Calculated properties

Stillinger-Weber (force field) run on Hg3ZnS2Se2 (Cmm2, no. 35) finished: lowest zone-center optical phonon frequency (negative if imaginary) = 68.60 cm⁻¹
DFT-PBEsol run on WZnAl2 (I-4m2, no. 119), at 15 gigapascals finished: density of states N(E) averaged over approximately E_F ± 0.2 eV = 0.126 states/eV per atom
PBEsol+DMFT run on VSiC2 (Pmn21, no. 31), at the lattice parameters of WSiC2 finished: maximum long-time d-shell magnetic moment in the paramagnetic phase = 0.358 Bohr magnetons, largest instantaneous d-electron local moment = 1.725 Bohr magnetons, effective mass enhancement = 1.297
HSE06+D3 run on HfCl4 (I-42m, no. 121), at the lattice parameters of TiCl4 finished: ⟨d_NN⟩ = 2.291 Å, average distance from the Hf site to its 4 nearest neighbors = 2.291 Å
PET-MAD-S 1.6+D3(BJ) (machine-learned potential) run on Cu2In2S3Te (C2), +3.6% shear strain between [100] and [010] finished: lowest zone-center optical phonon frequency (negative if imaginary) = 58.55 cm⁻¹
PBE0 run on YSi2TaO8 (I-4, no. 82) finished: calculated E_gap = 5.78 eV
GW (G0W0@HSE06) run on GeSi5 (I-4m2, no. 119) finished: calculated E_g (direct) = 1.324 eV
MACE-MPA-0 (machine-learned potential) run on Ti2ZnNi3Al2 (P-4m2) finished: lowest zone-center optical phonon frequency (negative if imaginary) = 45.07 cm⁻¹
MS-B86bl run on SrYAg2 (P4/mmm, no. 123), at the lattice parameters of SrCaAg2 finished: ⟨v_F⟩ = 4.234 10⁵ m/s
DFT (r2SCAN) run on Rb2AsI5 (I4mm) finished: electron effective mass m* = 0.56 m_e
evGW0@PBEsol run on AlGeO3 (P-31m, no. 162) finished: calculated E_g (direct) = 6.210 eV
DFT-PBEsol run on CdZn2SeTe2 (P3m1, no. 156) (remark: without LO-TO splitting) finished: highest-frequency Γ mode without LO–TO splitting = 215 cm⁻¹
hybrid DFT (HSE06) run on trigonal BaSi2 (P-3m1) finished: density of states N(E) averaged over approximately E_F ± 0.2 eV = 0.203 states/eV per atom, ⟨v_F⟩ = 6.221 10⁵ m/s
DFT-PBEsol run on ScZnAlO4 (R3m, no. 160), -1.2% strain applied along the [0001] axis finished: elastic strain energy = 1.159 meV per atom, uniaxial stress σ (positive in tension) = -2.674 GPa
PET-OMat-S (machine-learned potential) run on Mg5PdSn (P4/mmm, no. 123) (remark: without LO-TO splitting) finished: highest-frequency Γ mode without LO–TO splitting = 283 cm⁻¹
DFT (r2SCAN) run on NaBaHgSb (F-43m) finished: electron effective mass m* = 0.21 m_e